{"compound": "F interstitial near the amorphous SiO2/amorphous InGaZnO4 interface", "system": "depth 1.7 Å in amorphous InGaZnO4 measured from interface 2, bonds to 1 Ga and 1 Zn in the +1 charge state and to 1 In and 1 Zn in the -1 state", "method": "r2SCAN", "remark": "one site in one model; shallow levels aren't counted; its depth differs with its charge", "stable charge state q for any EF in the a-InGaZnO4 gap [e]": -1}